Computed values

* NpBaLi2F8 (space group C2), recoil-free γ-ray resonance absorption by neptunium-237: r2SCAN Np Mössbauer isomer shift with respect to NpAl2 -6 mm/s
* Sn2BaP2 (space group R-3m): HSE06 computed electronic band gap 0.17 eV
* Pd3NiMg4 (space group R-3m): r2SCAN free-carrier plasma energy without interband screening 6.77 eV, lowest volume plasmon energy E_p 14.54 eV, quasi-static Q_LSPR (−ε_1/ε_2) at 633 nm 0.94, solar absorptance α_s (opaque) 27 %, luminous transmittance of a 10 nm thick film 38 %, width of the hyperbolic region 0.00 eV
* Ho4LiGe4 (space group Pnma): r2SCAN DOS at the Fermi level 0.37 per eV per atom